Simulation summary

NbPd₅Zn in P4/mmm, tetragonal | r²SCAN | absorption of a small sphere in water (400 to 700 nm): 7.5 μm²/μm³ | absorption of a small sphere in water (700 to 1350 nm): 2.2 μm²/μm³
Hf2IrAu3 in P4mm | r²SCAN | mean Bader charge (Hf): 1.89 e | mean Bader charge (Ir): -1.16 e | mean Bader charge (Au): -0.87 e